Calculated properties

formula & symmetry & case & expt. & method & remark & result \\
\hline
tetragonal Ca1 Pb1 Te2 & P4/mmm, no. 123 & under biaxial strain of +0.8% in the (001) plane & - & PBE0@PBE & - & calculated band gap 2.06 eV \\
trigonal Al2 O6 Sn1 Zn1 & P-3m1, no. 164 & under biaxial strain of -2% in the (0001) plane & - & PBE+D3(BJ) & - & calculated band gap 0.00 eV \\
tetragonal Li4 Mn1 Na2 O5 & I4mm, no. 107 & - & - & r²SCAN & - & largest spin moment on one atom 2.830 μB \\
monoclinic Pb10 S9 Se1 & C2/m, no. 12 & +4.5% [001] uniaxial strain & - & PET-OMAD-S (machine-learned potential) & - & volume 26.3 Å³/atom \\
orthorhombic Ca1 O6 Ru1 Sr1 Zr1 & Pmmm, no. 47 & - & - & r²SCAN & doubtful: it includes the strain energy of another functional's geometry & energy of formation -2.77 eV/atom \\
orthorhombic O1 Rb1 Te1 Y1 & Pmm2, no. 25 & - & - & r²SCAN & - & hole mass (harmonic mean over directions) 0.415 m_e \\
B1 vanadium monocarbide & - & P = 3 GPa & - & GFN1-xTB (tight binding) & without LO-TO splitting & top optical phonon 445 cm-1 \\
tetragonal Al1 As1 In2 P2 & I-4m2, no. 119 & - & - & HSE06@PBE & - & calculated band gap 1.63 eV \\
trigonal magnesium phosphide & P-3m1, no. 164 & - & - & PBEsol & without LO-TO splitting & top optical phonon 339 cm-1 \\
orthorhombic Al1 As4 Ga4 Sb1 & Imm2, no. 44 & -3.6% [001] uniaxial strain & - & PBE & - & lattice constant a 4.183 Å; lattice constant b 4.185 Å; lattice constant c 28.04 Å; density 4.922 g/cm³; mean distance to the nearest neighbour 2.505 Å; shortest distance from Sb to its first shell of neighbours 2.618 Å \\
orthorhombic N4 Nb1 Ta2 Zr1 & Cmmm, no. 65 & - & - & r²SCAN & - & energy of formation -1.28 eV/atom \\
rhombohedral strontium stannate & R-3, no. 148 & - & SrSnO3 (perovskite, Pnma): static permittivity 18 (ceramic, 293 K, at 1 MHz) & PBEsol & - & static permittivity 10.9 \\
orthorhombic Mg1 Mn2 Se3 & Cmcm, no. 63 & under biaxial strain of +1.5% in the (001) plane & - & PET-OMat-S (machine-learned potential) & - & energy relative to the unstrained cell 3.189 meV/atom; mean in-plane stress, positive in tension 1.674 GPa \\
tetragonal Cl1 Cs1 I2 Sr1 & P4/mmm, no. 123 & - & - & LDA & doubtful: it includes the strain energy of another functional's geometry & energy of formation -2.24 eV/atom \\
In2Ga5As7 & P1 & -1.2% biaxial strain in the (100) plane & - & r²SCAN & - & energy relative to the unstrained cell 3.153 meV/atom; mean in-plane stress, positive in tension -1.698 GPa \\
CdSnO2 & P4mm & at 1.5 GPa & - & PBE+D3(BJ) & - & density 6.711 g/cm³; mean distance to the nearest neighbour 2.213 Å; change in volume -4.722 % \\
CsSnCl2Br perovskite & P4/mmm, no. 123 & - & - & PET-OMAD-S (machine-learned potential) & - & volume 35.0 Å³/atom \\
Sc4In2AlN7 & R3m & -1.5% uniaxial strain along [0001] & - & PBE & - & lattice constant a 3.212 Å; lattice constant c 53.70 Å; density 5.548 g/cm³; mean distance to the nearest neighbour 2.230 Å; shortest distance from Al to its first shell of neighbours 2.146 Å; longest distance from Al to its first shell of neighbours 2.164 Å \\
rhombohedral C1 Hf1 N4 Zr4 & R3m, no. 160 & under biaxial strain of -1.5% in the (0001) plane & - & PET-MAD-S 1.6 (machine-learned potential) & - & energy relative to the unstrained cell 7.018 meV/atom; mean in-plane stress, positive in tension -6.205 GPa \\
iron thiogallate & - & freestanding sheet, +2.25% equibiaxial in-plane strain & - & rSCAN & - & electron affinity 4.12 eV \\
cubic In3 Li1 P4 Sr1 & P-43m, no. 215 & - & - & GW (G0W0 from PBE) & - & calculated smallest direct gap 0.850 eV \\
delafossite PdCoO2 & R-3m, no. 166 & under biaxial strain of -1% in the (0001) plane & - & LDA & - & volume 9.7 Å³/atom \\
HfTe2 & P-3m1 & - & - & optB88-vdW & - & volume 30.9 Å³/atom \\
tetragonal hafnium titanate & P-4m2, no. 115 & P = 6 GPa & - & r²SCAN & - & change in volume -2.943 % \\
rhombohedral Co3 Pd1 Si4 & R3, no. 146 & - & - & LAK & doubtful: it includes the strain energy of another functional's geometry & energy of formation -0.15 eV/atom \\
Mn2FeCo & P4mm & -0.75% biaxial strain in the (110) plane & - & PBE & - & net moment 1.70 μB/atom \\
rhombohedral Fe2 Hf1 O6 Ti1 & R3, no. 146 & - & - & LDA & doubtful: the run may have ended in a false, metastable or unconverged electronic or spin state & density of states within about 0.2 eV of the Fermi level 0.611 states/eV per atom; spin polarisation near the Fermi level -85.75 %; largest spin moment on one atom 3.084 μB \\
cuprite (copper(I) oxide) & - & under biaxial strain of +1.5% in the (001) plane & - & PBE & doubtful & mean in-plane stress, positive in tension 0.715 GPa \\
tetragonal Ga1 N2 O8 Sc1 & P-4, no. 81 & - & - & MACE-MPA-0 (machine-learned potential) & without LO-TO splitting & top optical phonon 908 cm-1 \\
tetragonal Ag1 Cl8 Cu1 Sc2 & P-4, no. 81 & - & - & SevenNet-l3i5 (machine-learned potential) & - & elastic constant C44 2.62 GPa \\
orthorhombic As1 B2 Ga2 N3 & Pmm2, no. 25 & - & - & LDA & - & hole mass (harmonic mean over directions) 1.068 m_e \\
rhombohedral Al1 Ga1 In2 S6 & R3, no. 146 & - & - & SevenNet-l3i5+D3(BJ) (machine-learned potential) & - & volume 19.8 Å³/atom \\